Calculated properties

| formula | space group | case | method | remark | result |
|---|---|---|---|---|---|
| zinc-blende aluminum phosphide | No. 216 | Mo_{Al} center | DFT (r2SCAN) | this charge state isn't settled | Bader charge on Mo for defect charge state q = 0 1.00 e; Bader charge on Mo for defect charge state q = -1 0.80 e |
| 4H-silicon carbide | - | H_{i} center, in the lowest form on its migration path | DFT (r2SCAN) | a rival form or path lies close; not checked against measurements | defect relaxation volume in charge state -1 at EF = E_VBM 2.6 Å3; trace of the relaxation volume tensor for q = -1, EF at the CBM 2.2 Å3 |